{"formula": "a-Ga-Zn-O (cation ratio Ga:Zn = 1:1)", "case": "Ga atom (bonded to 4 O at 1.81 to 1.91 Å), defect-free, quenched sample 5", "xc": "HSE06 on r²SCAN geometries", "remark": "such values missed their lab check; a learned potential made the glass", "C_Q(⁷¹Ga) [MHz]": -18.2}